First-principles data

formula & symmetry & case & functional & remark & result \\
\hline
[TeO(OH)5]⁻ + H2O2 = [TeO(HO2)(OH)4]⁻ + H2O (aqueous) & - & ligand, in any protonation state: peroxide & r2SCAN-D4/SMD//B3LYP-D4 with 12 explicit outer waters & not checked against measurements, and ωB97M-V/SMD's mean absolute error on binding constants is 1.8 log units & log K at 25 °C -0.3 \\
VN & P-6m2 & vacancy-assisted W migration, replacing vanadium, with a vanadium-site vacancy as its partner & PBEsol on r2SCAN geometries & the same calculation in r2SCAN missed its lab check & Q at fixed vacancy concentration 3.13 eV \\
gas-phase EI fragmentation SiHFBrI + e⁻ → [SiHFI]⁺ + Br + 2e⁻ & - & - & B2GP-PLYP-D3(BJ)//ωB97X-D3(BJ) & not checked against measurements & minimum energy thermochemically required for the reaction at 0 K 11.62 eV \\
gas-phase ion-pair dissociation e⁻ + FeOCl2 → FeOCl⁺ + Cl⁻ + e⁻ & - & - & r2SCAN-D4//ωB97X-D3(BJ) & not checked against measurements & minimum energy thermochemically required for the reaction at 0 K 9.25 eV \\